{"formula": "Sc in place of one Si atom in the top plane of the Si-terminated C49-TiSi2(021) surface", "case": "axes a < c < b", "xc": "r2SCAN+rVV10 on rescaled rev-vdW-DF2 geometries", "remark": "the same calculation in rev-vdW-DF2 missed its lab check on pure metals; the real surface would probably be partly covered by its own adatoms", "formation energy of substitutional Sc on the Si site (referenced to the elemental solids) [eV]": -0.18, "segregation energy ΔE_seg referenced to a like site 5.4 Å beneath the surface (negative values favour this site) [eV]": -1.28}
{"formula": "β-Si3N4(0001) with 6.0 NH2 and 6.0 NH per nm²", "case": "band of the Si-N stretch of NH2 bonded to Si (2 modes per cell) at the reacting site after the step N-H* + SiPh(OMe)3 → N-SiPh(OMe)2* + MeOH, 1.5 nm² cell", "xc": "rev-vdW-DF2", "remark": "the product may have lower forms", "average bond length for the stretching mode [angstrom]": 1.739}
{"formula": "scandium trialuminide", "sg": "No. 221", "case": "L12 phase, under P = 4 GPa, shear on the (111) plane in the [11-2] direction, remaining stress components relaxed, shear stress and strain referred to the hydrostatically compressed state", "xc": "DFT-r2SCAN", "enthalpy per atom relative to the unsheared state at a shear strain of 1.4% [meV per atom]": 0.9, "enthalpy per atom relative to the unsheared state at a shear strain of 3.5% [meV per atom]": 5.6, "enthalpy per atom relative to the unsheared state at a shear strain of 7% [meV per atom]": 21.3, "enthalpy per atom relative to the unsheared state at a shear strain of 10.5% [meV per atom]": 44.3, "enthalpy per atom relative to the unsheared state at a shear strain of 14% [meV per atom]": 71.0, "enthalpy per atom relative to the unsheared state at a shear strain of 17.5% [meV per atom]": 98.9}
{"formula": "amorphous In-Zn oxide (In:Zn = 2:1)", "case": "In atom (bonded to 5 O; 2.53 Å from the defect) at an O vacancy (charge +2; the missing O was bonded to 3 In; nearest metals In at 2.1 Å, In at 2.5 Å, In at 2.8 Å, Zn at 3.0 Å and Zn at 3.3 Å)", "xc": "HSE06 on r2SCAN geometries", "remark": "such values missed their lab check, which had only other elements; a learned potential made the glass; includes a lasting rearrangement of the glass", "C_Q (e²qQ/h) of ¹¹⁵In [MHz]": 172}
{"formula": "tetragonal P4mm BaTiO3 (001) grown on a SrO-terminated SrRuO3(001) bottom electrode and capped with a Pt(001) top electrode, in short circuit", "case": "17 cation planes with TiO2 terminal layers, cubic perovskite SrRuO3 plus fcc Pt taking the film's in-plane lattice constant, abrupt single-domain, final polarization downward from spontaneous switching of the opposite starting polarity", "xc": "r2SCAN+rVV10", "remark": "the same calculation in HSE06 missed its lab check; sensitive to spin; a band edge is near the Fermi level in r2SCAN+rVV10, so carriers may spill into the film", "n-type SBH (polarization away from the interface) [eV]": 0.39, "electron barrier height for polarization directed toward the interface [eV]": 0.21, "hole barrier height for polarization directed away from the interface [eV]": 1.83, "φBp at the interface where P points from the film into the electrode [eV]": 2.02}
{"formula": "Ru at the fcc Cu Σ13(320)[001] STGB", "case": "taking the place of copper atoms, 1.45 solute atoms per square nanometre", "xc": "LDA + Landauer transport", "remark": "the same calculation in r2SCAN missed its lab check on pure metals' clean boundaries; what a magnetic solute adds depends strongly on the functional; the functionals differ on the solute's moment; may not be converged; its magnetic state is unsure", "added area-specific resistance vs. the undoped boundary [fΩ m²]": 0.179, "specific resistance (resistance × area) [fΩ m²]": 0.293, "mean electron reflection probability [%]": 25.5, "Landauer conductance per unit cross-sectional area [×10¹⁵ S/m²]": 0.8700}
{"formula": "sapphire (aluminium oxide)", "case": "Co dopant on an Al site, charge -2, spin 1, about C3 symmetry, nucleus: O with 3 Al at 1.77 to 1.87 Å and 1 Co at 2.04 Å, 2.04 Å from the atom with the most spin, mean of 3 alike", "xc": "DFT-HSE06", "integrated p spin density inside the atomic PAW sphere [electrons]": 0.011}
{"formula": "Tl-doped GaSb (F-43m, 5.5×10²⁰ cm⁻³, 3.12% of Ga sites substituted)", "case": "ordered neutral dopants, r2SCAN+rVV10 lattice parameters of the pristine host, spin-orbit coupling neglected", "xc": "TASK on r2SCAN geometries", "remark": "not checked against measurements", "host-core-aligned shift of the valence band maximum (VBM) with doping [eV]": 0.033, "unfolded spectral weight of the valence band maximum [%]": 98, "Tl-projected weight of the valence-band edge [%]": 1.2, "CBM shift upon doping, with host-core alignment [eV]": -0.004, "remaining spectral weight at the bottom of the conduction band [%]": 100, "Tl contribution to the conduction band minimum [%]": 1.9}
{"formula": "SnSSe on PtSe2 with the S plane at the interface (S-Sn-Se upward), sliding from AbC AcB to AbC BaC stacking", "case": "stacking written from the bottom layer up, anion sites capitalized, lattice mismatch fully accommodated by strain", "xc": "rev-vdW-DF2", "remark": "not checked against measurements; rough, as the gap is nearly or fully closed; sensitive to the choice of valence shells", "Eb in AbC BaC stacking [meV/Å^2]": 18.85, "barrier height for sliding out of AbC BaC stacking [meV per unit cell]": 25.79, "sliding barrier per area out of AbC BaC stacking [meV/Å^2]": 2.136, "barrier height for sliding out of AbC AcB stacking [meV per unit cell]": 13.79, "peak interlayer shear stress (AbC BaC start) [MPa]": 429}
{"formula": "a-InGaZnO4 (cooling rate 3 K/ps)", "case": "O atom (neighbours Ga at 1.84 Å (which has 4 O), Ga at 1.85 Å (4 O), Zn at 2.06 Å (5 O); H at 2.27 Å; 2.27 Å from the defect) at an O vacancy with one H 2.9 Å away (charge -1; as H on metal; the missing O was bonded to 3 In; the metals nearest to the vacant site are In at 1.9 Å, In at 1.9 Å, In at 2.0 Å, Zn at 2.9 Å and Ga at 3.5 Å)", "xc": "r2SCAN ΔSCF", "remark": "not checked against measurements; a learned potential made the glass; metals trap two of the electrons, and in HSE06 such forms are almost never as stable as charge +1; includes a lasting rearrangement of the glass; without the cell's charged background, about 0.2 eV higher per unit of positive charge", "O 1s core-level binding energy shift relative to the O average in the defect-free film [eV]": -0.09}
{"formula": "Ni2Al3", "sg": "No. 164", "case": "F at an interstitial site, HF/H2 atmosphere at 1 bar per gas, in the absence of compound formation", "xc": "r2SCAN+rVV10 on rescaled r2SCAN geometries", "remark": "not checked against measurements", "log10 of the fluorine solubility (atoms per host atom) at 100 °C": -5.3, "log10 of the fluorine solubility (atoms per host atom) at 400 °C": -4.8, "log10 of the fluorine solubility (atoms per host atom) at 800 °C": -4.5}
{"formula": "Q³ α-cristobalite SiO2(101) surface (4.9 SiOH nm⁻²)", "case": "band of the O-H stretch of weakly hydrogen-bonded OH bonded to Si (the lower in wavenumber of 2 such; 3 modes per cell) at the reacting site before the step O-SiMe3* + Al2Me6 → O-Al2Me5* + SiMe4 (earlier: SiMe3(NMe2) binds at O-H and loses NMe2 as HNMe2), 1.6 nm² supercell", "xc": "rev-vdW-DF2", "remark": "such values missed their lab check in r2SCAN+rVV10", "intensity-weighted ⟨ν̃_harm⟩ [cm^-1]": 3535}
{"formula": "hydroxylated monoclinic HfO2(001), with 7.6 bridging OH per nm², after adsorbing 0.9 HCl per nm²", "case": "1.05 nm² cell", "xc": "r2SCAN+rVV10", "vacuum potential energy step change from the unmodified surface, relative to the deep-slab potential [eV]": -0.02}
{"formula": "perovskite-type BaZrO3 co-doped on the Zr sublattice with 1 Sc and 1 Nb per 8 formula units", "case": "lowest-energy arrangement among those sampled, no residual stress, space group C2/m, pseudocubic axes a ≤ b ≤ c, single domain, 0 K, constant-strain conditions", "xc": "r2SCAN+rVV10 with PBEsol's Born charges and ε∞", "remark": "this method missed its lab check; its symmetry isn't settled", "average total (electronic + ionic) dielectric constant": 62.5, "εs along a": 68.9, "static dielectric constant along b": 68.9, "zero-frequency relative permittivity for E ∥ c": 49.7}
{"formula": "nitrided SiO2 film on the polar 4H-SiC surfaces", "case": "C atom (bonded to 1 H at 1.09 Å and 3 Si at 1.87 to 1.88 Å; bonded to the added H; 3.4 Å into the 4H-SiC from the interface at the C face (000-1) of 4H-SiC) at interstitial H (charge +1; 2.3 Å into the 4H-SiC from the interface at the C face (000-1) of 4H-SiC) in a stack", "xc": "r2SCAN ΔSCF on HSE06 geometries", "remark": "atoms' shifts narrowly missed their lab check; one small model of the interface", "ΔEB(C 1s) relative to the mean EB inside the 4H-SiC without the defect [eV]": 0.69}
{"formula": "hexagonal AlN (P63mc) with Bi substituting for 2.78% of the N atoms (1.3×10²¹ cm⁻³)", "case": "periodic charge-neutral doping, pristine r2SCAN lattice constants, SOC not included", "xc": "TASK on r2SCAN geometries", "remark": "not checked against measurements", "theoretical undoped host band gap [eV]": 5.876}
{"formula": "a-La2Si2O7", "case": "one H2O molecule, at one cell's bottleneck, in a ring of 2 La, 3 Si and 5 O atoms, centred 1.29 Å from the nearest atom of the undisturbed glass, closest contact H to O 1.82 Å", "xc": "r2SCAN+rVV10", "remark": "not checked against measurements; a learned potential made the glass; bonds of the glass change; for the intact gas, which may also react with the glass; a lower path may be missing; counted from a lower form of the glass", "activation energy for diffusion, from the most stable site to the top of the easiest path through the glass [eV]": 2.13}
{"formula": "bare Ir(111)", "case": "Hf atom (bonded to 3 N and C, and to 2 Ir of the surface) of intact adsorbed HfCp(NMe2)3, coverage 0.98 per nm²", "xc": "r2SCAN ΔSCF on r2SCAN+rVV10 geometries", "remark": "its lab check passed, but had no case like this; partly dissociated, with a bond stretched by over 18%; its calibration, in a metal, may not carry over; less sure for a transition metal in a compound", "BE(Hf 4f7/2) relative to the Fermi edge with single-line experimental calibration [eV]": 15.18}
{"formula": "HfZrO4", "sg": "Pc", "case": "Ag on Hf's site, polar orthorhombic phase, Hf and Zr in alternate (001) planes, charge -2, spin 1/2, about C1 symmetry, nucleus: O with 2 Zr at 2.12 to 2.19 Å, 1 Hf at 2.19 Å and 1 Ag at 2.21 Å, 2.21 Å from the atom with the most spin", "xc": "PBEsol on HSE06 geometries", "¹⁷O isotropic hyperfine coupling constant [MHz]": -37.5, "anisotropic ¹⁷O hyperfine coupling constant b (A∥ = a + 2b) [MHz]": -15.5, "Voronoi spin population of the atom [electrons]": 0.098}
{"formula": "bare Ni(111)", "case": "ordered monolayer of the alkyne C12H5F17 (R-C≡CH → RCC* + ½ H2, R = 1H,1H,2H,2H-perfluorodecyl), 2.75 molecules per nm², 1 per cell", "xc": "r2SCAN+rVV10 on rev-vdW-DF2 geometries", "remark": "not checked against measurements", "reaction energy per molecule relative to the uncoated surface and gas-phase molecules (negative = favorable) [eV]": -2.79, "bare-substrate work function [eV]": 5.01}
{"formula": "diamond-cubic germanium", "case": "substitutional Co, at the measured lattice, charge -2, spin 3/2, about Td symmetry, nucleus: Ge with 1 Co at 2.35 Å and 3 Ge at 2.45 Å, 2.35 Å from the atom with the most spin, mean of 4 alike", "xc": "r2SCAN on HSE06 geometries", "Voronoi spin population of the atom [electrons]": 0.043}
{"formula": "amorphous Ga-Zn oxide (Ga:Zn = 1:1)", "case": "Zn atom (with a share of the trapped electrons; neighbours O at 1.92, 2.05 and 2.29 Å; nearest metal Ga at 2.33 Å; 4.18 Å from the defect) at interstitial H (charge -1; as a hydroxyl; nearest metals Zn at 2.4 Å, Zn at 2.4 Å, Zn at 2.5 Å, Zn at 2.6 Å and Ga at 2.7 Å)", "xc": "DFT-r2SCAN", "remark": "such values missed their lab check; a learned potential made the glass; metals trap two of the electrons; includes a lasting rearrangement of the glass", "nuclear quadrupole coupling constant C_Q of ⁶⁷Zn [MHz]": -29.2, "electric field gradient asymmetry parameter": 0.81}
{"formula": "the aqueous cleavage of the Si-O bond of SiH3-OH by acid hydrolysis with H3O⁺", "case": "3 further explicit waters, etchant at 1 mol/L, associative path", "xc": "PBE0-D3(BJ)/SMD//B3LYP-D4", "remark": "this method missed its lab check; probably too high, as the hydronium must stay beside the bond", "Gibbs energy of activation at 25 °C taken as the largest increase from the reactants or any preceding minimum [kJ mol⁻¹]": 46.6, "log10 of the reaction rate per bond in 1/s from the Eyring equation at 25 °C with 1 M etchant": 4.6}
{"formula": "O-covered Pt(111) (0.25 ML, fcc sites, 2×2)", "case": "surface O atom (bonded to H and Pt; 0.9 Å above the adsorbate-free surface's top heavy atom) beside the adsorbed product of the step Pt(MeCp)Me3 → C9H15Pt* + H* (Pt(MeCp)Me3 dissociates at a C-H bond of the ring's methyl), coverage = 0.94/nm2", "xc": "PBEsol ΔSCF on r2SCAN+rVV10 geometries", "remark": "its lab check passed, but had no case like this; the program warned about the relaxation's electronic state; the product may have lower forms", "BE(O 1s) relative to the Fermi edge with single-line experimental calibration [eV]": 529.71}
{"formula": "monoclinic zirconium oxide", "sg": "No. 14", "case": "pair made of a La dopant on a Zr site and H at an interstitial site, charge -2, atom: O with 2 Zr at 1.99 to 2.12 Å, 1 La at 2.29 Å and 1 O at 2.44 Å, 2.3 Å from the defect", "xc": "PBEsol ΔSCF on r2SCAN geometries", "remark": "such values missed their lab check", "ΔEB(O 1s) relative to the same site in the perfect lattice [eV]": -0.79, "O 1s core-level shift with respect to the site-averaged pristine bulk value [eV]": -1.01}
{"formula": "Si dangling bond (backed by three O) after F addition, near the SiO2/Si(111) interface", "case": "in the amorphous SiO2, 4.8 Å away from interface 2", "xc": "DFT-r2SCAN", "remark": "one site in one model; the site was built around H, so may be tight; a lower structure may be missing; not checked against measurements", "passivation reaction energy ΔEr (products minus reactants, F2 molecules as the atom reservoir, EF at mid-gap of Si) [eV]": -6.26, "ΔE_rxn for passivation (HF in, 1/2 H2 out, EF at Si midgap, neg. = exothermic) [eV]": -3.44}
{"formula": "wurtzite gallium mononitride", "sg": "No. 186", "case": "Ag dopant on a Ga site, charge +1, spin 3/2, about C3v symmetry, nucleus: Ga with 4 N at 1.94 to 1.95 Å, 3.23 Å from the atom with the most spin, mean of 3 alike", "xc": "DD-PBE0 on HSE06 geometries", "remark": "the isotropic part lacks core polarization", "Fermi contact term for ⁶⁹Ga [MHz]": -21.3, "Ga-69 dipolar hyperfine constant A_dip (A∥ = A_iso + 2A_dip) [MHz]": 0.73}
{"formula": "oxidative attack of HO2⁻ on the Si–Si bond of the SiF3–SiH3 cluster model of Si in water", "case": "extra explicit H2O: 3, etchant: 1 mol/L, reaction type: multistep oxidation", "xc": "LC-ωPBE-D3(BJ)/SMD//B3LYP-D4", "remark": "this method missed its lab check; in ωB97M-V/SMD it lies below a neighboring minimum, so is no barrier from that side", "G_rel of the 3rd TS (Si-O bond-breaking step, T = 25 °C, zero at isolated reactants) [kJ mol⁻¹]": -28.7}
{"formula": "amorphous ternary oxide containing gallium and zinc in a mole ratio of 1 to 5", "case": "Zn atom (bonded to 4 O; 3.39 Å from the defect) at interstitial H (charge -1; as a hydroxyl; nearest metals Zn at 2.4 Å, Zn at 2.5 Å, Zn at 2.5 Å, Zn at 2.8 Å and Zn at 3.1 Å)", "xc": "DFT-r2SCAN", "remark": "not checked against measurements; a learned potential made the glass; it may ionize in a larger cell; metals trap two of the electrons, and in HSE06 such forms are almost never as stable as charge +1; without the cell's charged background, about 0.2 eV higher per unit of positive charge; with the core hole its sign may differ", "initial-state Zn 1s core-level shift (CLS) from the mean Zn binding energy in the defect-free film [eV]": 0.06, "initial-state ΔBE(Zn 1s) vs. the same atom without the defect [eV]": -0.03}
{"formula": "amorphous ternary oxide containing indium and gallium in a mole ratio of 2 to 1", "case": "Ga atom (bonded to 4 O; to 5 O without the defect; 2.29 Å from the defect) at an O vacancy (charge 0; the missing O was bonded to 3 In and 1 Ga; nearest metals In at 2.0 Å, In at 2.1 Å, In at 2.1 Å, Ga at 2.3 Å and Ga at 4.0 Å)", "xc": "DFT-r2SCAN", "remark": "not checked against measurements; a learned potential made the glass; it may ionize in a larger cell; with the core hole its sign may differ", "initial-state Ga 1s core-level shift (CLS) from the mean Ga binding energy in the defect-free film [eV]": 0.07, "initial-state ΔBE(Ga 1s) vs. the same atom without the defect [eV]": -0.01}
{"formula": "AlN(10-10) fully covered by NH2 on the top Al sites and H on the top N sites, one per site", "case": "reaction N-AlMe(OiPr)* + NH2 → N-Al(NH2)(OiPr)* + Me (ligand's substitution by a radical; following N-H* + AlMe2(OiPr) → N-AlMe(OiPr)* + CH4; the grafted Al is bonded to one N and one NH2 of the surface), surface cell area 0.93 nm²", "xc": "RPBE//r2SCAN+rVV10", "remark": "not checked against measurements", "activation barrier relative to the adsorbed state [eV]": 1.21, "relative energy of the transition state (zero = separated reactants) [eV]": 1.23, "reverse barrier from the adsorbed products [eV]": 2.30}
{"formula": "hydroxylated wurtzite ZnO(0001), with 5.6 bridging OH per nm²", "case": "C atom (in C9H17N2Zr; bonded to 3 H and N; one of 4 alike) of the adsorbed product of the step O-H* + ZrCp(NMe2)3 → O-Zr(C5H5)(NMe2)2* + HNMe2, coverage 0.92 per nm²", "xc": "r2SCAN ΔSCF on r2SCAN+rVV10 geometries", "remark": "not checked against measurements; the slab has an unscreened polarization field; the product may have lower forms", "C 1s core-level shift relative to C bonded to 3 H and N in gas-phase ZrCp(NMe2)3 [eV]": -2.59, "initial-state part of the C 1s shift (relative to C bonded to 3 H and N in gaseous ZrCp(NMe2)3) [eV]": -1.36, "final-state contribution to the C 1s core-level binding-energy shift relative to C bonded to 3 H and N in gas-phase ZrCp(NMe2)3 [eV]": -1.23}